Within HSE, CaSnSiS₄ (space group Pnma) is found to have a calculated direct band gap of 3.31 eV.

KGeBrF₂ (space group Cmcm) was studied in r2SCAN+rVV10, where its E_f equals -2.09 eV atom⁻¹.

MgBeN (space group R3̄m) was studied in r2SCAN+rVV10, where its minimum plasma frequency over polarization directions equals 1.06 eV, its total solar absorptance of a smooth, flat surface equals 48 %, its LSPR quality factor −ε′/ε″ (λ = 633 nm) equals 0.81 and its reflectivity R(λ = 633 nm) equals 58 %.

Within r2SCAN+rVV10, Ca₂HgN (space group Cmcm) is found to have an E_f of -0.86 eV atom⁻¹.

Mg₃WN₄ (space group Fmm2) was studied in HSE, where its calculated Eg equals 2.32 eV.

Ta₂O₃BrCl₃ (space group C2/m) was studied in r2SCAN+D4, where its calculated Eg equals 2.86 eV.

Na₂SrPb (space group P6₃/mmc) was studied in r2SCAN with spin-orbit coupling, where its signed inversion gap at the r2SCAN level (positive if normal, negative if inverted) equals -1.05 eV.

Cu3Au-type Pt₃In was studied in r2SCAN, from the optical spectrum, where its conduction-electron plasma energy equals 4.97 eV.

Within r²SCAN, AlPN₂ (space group P2₁) is found to have a V/N of 13.0 Å3/atom.

antiperovskite Ti₃InC (space group Pm3̄m) was studied in r²SCAN, where its mass per unit volume equals 5.93 g cm⁻³, its ΔE vs. competing phases equals -10 meV atom⁻¹, its E_coh per atom equals 5.46 eV atom⁻¹ and its DOS at the Fermi level equals 0.63 per eV per atom.

KSrBiBr2 (space group P4/nmm) was studied in r2SCAN+rVV10, where its mass per unit volume equals 5.03 g cm⁻³, its ΔE vs. competing phases equals 44 meV atom⁻¹, its E_coh per atom equals 3.36 eV atom⁻¹ and its DOS at the Fermi level equals 0.07 per eV per atom.

Within r2SCAN+rVV10 with independent particles and HSE06's gap, at long wavelengths, SrTiCl6 (space group P-1) is found to have a long-wavelength birefringence in the independent-particle approximation of 0.051 and a n(0) (IPA) of 1.92.

KPt(CN)₃ (space group C2) was studied in HSE06, on the structure from r2SCAN, of the electrons alone, at long wavelengths, where its birefringence at the HSE06 level equals 0.345 and its HSE06 refractive index equals 1.638.

Within HSE, Ag₃TaTe₄ (space group P4̄3m) is found to have a calculated Eg of 1.98 eV.

Within r2SCAN+rVV10, LuInTe (space group P4/nmm) is found to have an E_f of -0.88 eV atom⁻¹.

DySbOS2 (space group Pmn21) was studied in r²SCAN (remark: 4f moments left out), where its net spin moment equals 0.00 μB per atom.